Within r2SCAN, baddeleyite-type HfO₂ (ε_biax = -1.5% in the (001) plane) is found to have a computed band gap of 4.67 eV. In experiments on unstrained HfO2 (monoclinic, P21/c), the band gap is 6.0 eV (approximate).

Within RPBE, V₂CN (space group #166) is found to have a computed band gap of 0.00 eV.

Within LDA, Y₂Sc₅AlN₈ (space group #21) is found to have a computed band gap of 0.00 eV.

α-quartz SiO₂ (space group #154) (ε_biax = +1% in the (0001) plane) was studied in GW (G₀W₀@PBE), where its computed band gap equals 8.80 eV. As measured, unstrained SiO2 (α-quartz, P3121) has a band gap of 8.9 eV.

Within r2SCAN, PtCu₂NiSi₄ (space group #6) (cell parameters taken from PtPd₂NiSi₄) is found to have a computed band gap of 0.00 eV.

Te (space group #221) (under uniaxial strain of -2% in the [110] direction) was studied in LDA, where its computed band gap equals 0.00 eV. Experimentally, unstrained Te (P3121) has a band gap of 0.34 eV (crystalline Te).

VSi₃C₄ (space group #156) (cell parameters taken from NbSi₃C₄) was studied in vdW-DF2, where its computed band gap equals 0.00 eV.

Within r2SCAN, InLi₃O₂ (space group #67) is found to have a computed band gap of 0.00 eV.

Within LAK, Hf₃SnO₈ (space group #10) (at 3 gigapascals) is found to have a computed band gap of 4.08 eV.

Within PBE, NaH₆SeO₆F (space group #146) (cell parameters taken from NaH₆TeO₆F) (remark: doubtful) is found to have a computed band gap of 3.02 eV.

Al₃As₂Sb (space group #119) (under uniaxial strain of +1.5% in the [001] direction) was studied in GW (G₀W₀@PBE), where its computed band gap equals 1.71 eV.

Within HSE06, InGa3Sb4 (space group R3m) (at 8 GPa) is found to have a computed band gap of 0.81 eV. Experiment gives Ga0.75In0.25Sb (alloy, F-43m) at ambient pressure a band gap of 0.5 eV (polycrystal, 300 K, electrical and optical).